{"formula": "B2 C2 La3 N2", "sg": "C2/m, monoclinic", "case": "+1% (100) biaxial strain, out-of-plane dimension fixed", "xc": "rMS-RPBEl", "theoretical band gap [eV]": 0.00}
{"formula": "Co1 Ni1", "sg": "R-3m, rhombohedral", "xc": "optB86b-vdW", "formation energy [eV/atom]": 0.01}
{"formula": "PtSiCSn", "sg": "Pmm2", "xc": "MACE-MPA-0 (machine-learned potential)", "volume [Å³/atom]": 17.2}
{"formula": "Al4 Pt1 Sc2 Sn2", "sg": "I4/mmm, tetragonal", "xc": "PBEsol", "volume [Å³/atom]": 19.4}